formula & space group & case & expt. & theory & remark & result \\
\hline
Hf$_{2}$InB$_{2}$(110) slab & Cmmm, no. 65 & 6.1 Å film & - & HSE06 hybrid DFT & doubtful: it includes the strain energy of another functional's geometry & surface energy σ 2.36 J m⁻² \\
TiPd & P4/mmm, no. 123 & In at the Pd position ($\mathrm{In_{Pd}}$), 1 in 16 & - & TM & doubtful: it includes the strain energy of another functional's geometry & substitution energy 0.71 eV \\
naquite (FeSi) & - & (001) surface, 4.4 Å film & - & DFT (PBEsol) & doubtful & workfunction 4.64 eV \\
NiCu$_{5}$(10$\bar{1}$0) slab & P$\bar{3}$m1, no. 164 & 8.7 Å film & - & HSE06 hybrid DFT & - & calculated bandgap 0.00 eV \\
CoPtNi$_{3}$(110) slab & I4mm, no. 107 & 7.3 Å film & - & r2SCAN meta-GGA & - & total magnetic moment per atom 0.89 μB per atom \\
Mg$_{2}$FeGa$_{3}$(110) slab & Cmcm, no. 63 & 9.0 Å film & - & DFT (PBEsol) & - & surface energy σ 0.95 J m⁻² \\
Mn$_{3}$Al$_{4}$ & I4/mmm, no. 139 & - & - & PBEsol+DMFT & - & largest lasting magnetic moment of any d shell in the paramagnetic regime 0.914 Bohr magnetons; largest instantaneous d-electron local moment 2.074 Bohr magnetons \\
Ti$_{4}$NbMoSi$_{2}$ & Pm, no. 6 & - & - & PET-MAD-S 1.6 (machine-learned potential) & - & volume 15.3 Å^3/atom \\
SrCuSn$_{2}$ & - & (001)-cut slab, about 9 Å thick, with Ge for the outermost Sn & - & r2SCAN meta-GGA & - & workfunction 3.84 eV \\
ordered GaAs$_{0.75}$Sb$_{0.25}$ & P1, no. 1 & Fe at the Ga position ($\mathrm{Fe_{Ga}}$) (site 8 of 8), 1 in 16 & GaAs0.75Sb0.25 (alloy, F-43m): band gap 1.08 eV (film, 300 K, photoemission) & HSE06 hybrid DFT & doubtful: the cell isn't fully relaxed & calculated largest eigenvalue gap in the neighborhood of the Fermi level 0.288 eV; calculated occupied-unoccupied gap 0.000 eV; M$_{tot}$ per cell 3.5 Bohr magnetons; largest on-site spin moment 3.501 Bohr magnetons \\
GdPt$_{2}$Si$_{2}$ & P4/nmm, no. 129 & Co at the Pt position ($\mathrm{Co_{Pt}}$) (5-fold site), 12.5% Co & - & HISS & doubtful: the cells may be in different spin or electronic states, so their differences needn't come from the stated change & N(E) within ~0.4 eV of E$_{F}$ 0.302 states/eV per atom; electron spin polarization in an energy window around E$_{F}$ 3.94 %; M$_{tot}$ per cell 30.24 Bohr magnetons \\
CeS$_{2}$(100) slab & P4/nmm, no. 129 & 16.0 Å film & - & BEEF-vdW & - & electron affinity (EA) 6.45 eV \\
ordered La$_{2}$S$_{0.5}$Se$_{2.5}$(100) slab & Immm, no. 71 & 8.6 Å film & - & mBEEF & - & electron affinity (EA) 3.56 eV \\
CaCu$_{2}$O$_{3}$(100) slab & Pmmn, no. 59 & 8.1 Å film & - & r2SCAN meta-GGA & - & electron affinity (EA) 3.84 eV \\
ZrFeP & Pnma, no. 62 & - & - & DFT (PBEsol) & - & bulk modulus 219 GPa \\
Cu$_{3}$NbS$_{2}$Te$_{2}$ & Cmm2, no. 35 & Se at the S position ($\mathrm{Se_{S}}$), 1 in 8 & - & r2SCAN meta-GGA & - & substitution energy 0.26 eV \\
PtSbAs & P21/c & (001) surface, 12.5 Å film & - & DFT-LDA & - & workfunction 5.01 eV \\
ordered In$_{0.5}$Ga$_{0.5}$As & Amm2, no. 38 & - & - & DFT-LDA & - & N(E) within ~0.4 eV of E$_{F}$ 0.348 states/eV per atom \\
MnSb2O6 & P-31m & (11-20) surface, 7.8 Å film & - & DFT (PBEsol) & - & workfunction 5.80 eV \\
ordered Sc$_{0.25}$Al$_{0.75}$N & P3m1, no. 156 & Hg at the Al position ($\mathrm{Hg_{Al}}$) (site 4 of 6), 1 in 18 & - & WC & doubtful: it includes the strain energy of another functional's geometry & substitution energy 6.20 eV \\
NbPd$_{6}$Sb & P4/mmm, no. 123 & - & - & HSEsol & - & volume 15.2 Å^3/atom \\
ordered In$_{0.2}$Ga$_{0.4}$Al$_{0.4}$As & Cm, no. 8 & - & - & DFT-LDA & doubtful: it includes the strain energy of another functional's geometry & heat of formation -0.14 eV atom⁻¹ \\
Sc$_{2}$ZnSnN$_{4}$ & Pm, no. 6 & - & - & r2SCAN+D3(BJ) & - & calculated largest eigenvalue gap in the neighborhood of the Fermi level 1.214 eV; calculated occupied-unoccupied gap 1.214 eV \\
MoCu(110) slab & P4/mmm, no. 123 & 5.4 Å film & - & DFT-LDA & - & surface energy σ 3.10 J m⁻² \\